Calculated properties

Within r2SCAN+rVV10, a shorted capacitor of polar (Pca21) Hf0.5Zr0.5O2 (001) on Ti-ended TiN(111) and under Ir(111) (8 cation planes thick, ordered alloy, rock-salt TiN and fcc Ir strained to fit the film, abrupt single-domain model, polarization counted from cubic fluorite) (remark: not checked against measurements; the top electrode is strained by up to 6.9%) is found to have a difference between the polarities in the two interfaces' mean electron barrier (polarized up minus down) of 0.76 eV, an energy difference between the polarities (polarized up minus down) of -2.06 J/m² and a voltage on the top electrode that makes both polarities equally stable (to first order) of 1.94 V.

a shorted parallel-plate capacitor made of (0001)-oriented WZ Al0.67Sc0.33N and (111)-oriented, titanium-terminated TiN electrodes (8 cation planes thick, ordered alloy with zigzag chains of the rarer cation, rock-salt TiN strained to fit the film, single domain, with Mg in place of all the outermost cations at its top interface) was studied in r2SCAN+rVV10 (remark: not checked against measurements; the electrode is strained by up to 5.6%; an interface reacted), where its difference between the polarities in the two interfaces' mean electron barrier (polarized up minus down) equals -0.80 eV, its energy difference between the polarities (polarized up minus down) equals 0.49 J/m² and its voltage on the top electrode that makes both polarities equally stable (to first order) equals -0.22 V.

an orthorhombic (Pca2_1) Hf0.5Zr0.5O2(001) ferroelectric capacitor with W(110) electrodes at zero bias (8 cation planes thick, ordered alloy, bcc W strained to fit the film, abrupt single-domain model, polarization counted from cubic fluorite, with 1/2 O added and 1/2 H added for each outermost cation at its top interface) was studied in RPBE on r2SCAN+rVV10 geometries (remark: not checked against measurements), where its difference between the polarities in the two interfaces' mean electron barrier (polarized up minus down) equals -0.18 eV.

Within LDA on r2SCAN+rVV10 geometries, a shorted capacitor of polar (Pca21) Hf0.5Zr0.5O2 (111) between Pt(111) electrodes (6 cation planes thick, ordered alloy, fcc Pt strained to fit the film, abrupt single-domain model, polarization counted from cubic fluorite, with 1/2 O added for each outermost cation at its top interface) (remark: not checked against measurements; an electrode reconstructed) is found to have a difference between the polarities in the two interfaces' mean electron barrier (polarized up minus down) of 0.28 eV and an energy difference between the polarities (polarized up minus down) of -0.58 J/m².

a shorted capacitor of polar (Pca21) ZrO2 (001) between Ti-ended TiN(111) electrodes (8 cation planes thick, rock-salt TiN strained to fit the film, abrupt single-domain model, polarization counted from cubic fluorite, with 1/2 O added for each outermost cation at its top interface) was studied in PBEsol on r2SCAN+rVV10 geometries (remark: not checked against measurements; a band edge is near the Fermi level in r2SCAN+rVV10, so carriers may spill into the film; electrons in the film probably pin an interface's barrier), where its difference between the polarities in the two interfaces' mean electron barrier (polarized up minus down) equals 0.18 eV.

an orthorhombic (Pca2_1) Hf0.5Zr0.5O2(111) ferroelectric capacitor with Ru(0001) electrodes at zero bias (6 cation planes thick, ordered alloy, hcp Ru strained to fit the film, abrupt single-domain model, polarization counted from cubic fluorite, with Mo in place of all the outermost cations and 1 O added for each outermost cation at its top interface) was studied in r2SCAN+rVV10 (remark: not checked against measurements; rough, as the potential in the film isn't linear), where its difference between the polarities in the two interfaces' mean electron barrier (polarized up minus down) equals -0.14 eV.

a shorted capacitor of wurtzite Al0.67Sc0.33N (0001) on Pt(111) and under Nb-ended NbN(111) (8 cation planes thick, ordered alloy with zigzag chains of the rarer cation, fcc Pt and rock-salt NbN strained to fit the film, abrupt single-domain model) was studied in RPBE on r2SCAN+rVV10 geometries (remark: not checked against measurements; the top electrode is strained by up to 5.0%; a band edge is near the Fermi level in r2SCAN+rVV10, so carriers may spill into the film), where its difference between the polarities in the two interfaces' mean electron barrier (polarized up minus down) equals -0.79 eV.

Within LDA on r2SCAN+rVV10 geometries, a shorted capacitor of wurtzite AlN (0001) between Ti-ended TiN(111) electrodes (8 cation planes thick, rock-salt TiN strained to fit the film, abrupt single-domain model, with 1 N added for each outermost cation at its top interface) (remark: not checked against measurements; an electrode reconstructed) is found to have a difference between the polarities in the two interfaces' mean electron barrier (polarized up minus down) of -0.49 eV and an energy difference between the polarities (polarized up minus down) of -4.80 J/m².